DFT results

formula & space group & system & theory & E$_{vac}$ − E$_F$ [eV] \\
\hline
Ru2O5 & C2/c & (20-1) surface, ending in O (out of 5 O) over half a plane of Ru, 4 O (out of 5 O) and 2 Ru & r2SCAN meta-GGA & 6.49 \\
TiAu$_2$Zn & Fm-3m & (110) surface, outermost layer TiAu$_2$Zn, subsurface TiAu$_2$Zn & r2SCAN meta-GGA & 4.44 \\
Y$_6$SbO$_{12}$ & R-3 & (0001) surface, outermost layer 3 O, subsurface 3 O and 3 Y & r2SCAN meta-GGA & 6.29 \\
half-Heusler titanium cobalt antimonide & F-43m & (111) surface, outermost layer Ti, subsurface Co & r2SCAN meta-GGA & 3.63 \\
SmRu$_2$Ge$_2$ & I4/mmm & (001) surface, outermost layer Sm, subsurface Ge & r2SCAN meta-GGA & 2.26 \\
Sc$_6$InS$_3$ & P2$_1$/m & (001) surface, outermost layer a half layer of Sc, subsurface a half layer of S, a half layer of Sc, a half layer of Sc, a half layer of S, a half layer of Sc and In & r2SCAN meta-GGA & 3.33 \\
Sc$_2$RhB$_6$ & Pbam & (010) surface, outermost layer B, subsurface B & r2SCAN meta-GGA & 5.13 \\
YCoGe$_2$ & Cmcm & (001) surface, outermost layer YCoGe$_2$, subsurface YCoGe$_2$ & r2SCAN meta-GGA & 4.19 \\